DFT results

Q: What does PBEsol+SOC give for Fe2CoIr6 in P-31m (biaxially strained by +4.5% in the (0001) plane)?
A: The net magnetic moment μ is 0.78 μB per atom.

Task: estimate the DFT (PBEsol) result for NaNiO2 in P21/c ([100]–[010] shear strain: +1.5%).
Answer: net magnetic moment μ 0.25 μB per atom

Q: What does SOGGA give for Sr2LaFe2RuO9 in P-3m1?
A: The net magnetic moment μ is 0.61 μB per atom.

Q: What does EV93 give for NaMoTl2F6 in Fm-3m (biaxially strained by +1% in the (111) plane)?
A: The net magnetic moment μ is 0.30 μB per atom.